crystal  space group  functional  result
Hf2 N1 Zr1  Cmmm  DFT (r2SCAN)  magnetization M 0.00 μ_B/atom
Ga1 Nd1 Sb2  C222$_{1}$  PBEsol, at 300 K with vibrations  PBEsol volume at room temperature including vibrational effects 26.14 A^3/atom